Computed values

We ran HSE06 hybrid DFT on tetragonal HfPtAu$_2$ (P4/mmm) and found that its lowest optical phonon at the zone centre (negative if imaginary) is 17.81 cm⁻¹.